Computed values

According to r²SCAN, ScMgRh2 in Fm-3m has a real part of the relative permittivity at 633 nm of -3.7 and an imaginary permittivity ε″ at 633 nm of 11.
At the r²SCAN level, BaCuGe in Pnma shows a real part of the relative permittivity at 633 nm of 2.3 and an imaginary permittivity ε″ at 633 nm of 14.
At the r²SCAN level, Pd$_3$CuZn$_4$ in #123 shows a real part of the relative permittivity at 633 nm of -11 and an imaginary permittivity ε″ at 633 nm of 7.9.
According to r²SCAN, MgAgGa14 in P4/mmm has a real part of the relative permittivity at 633 nm of -55 and an imaginary permittivity ε″ at 633 nm of 21.